amorphous Al2O3 with 7.2 F per nm², F atom (bonded to Al of the surface) of reacted XeF2 (split into Xe (with no bond to the surface) and 2 × F (on Al)), coverage 0.90 per nm² by r2SCAN ΔSCF on r2SCAN+rVV10 geometries (remark: its lab check passed, but had no case like this; one small patch, and a learned potential made the glass; the surface is metastable, as it has a lower form; other products may be lower) → F 1s core-level binding energy (CLBE, from the surface's pre-adsorption vacuum level, aligned to one measured peak) 690.67 eV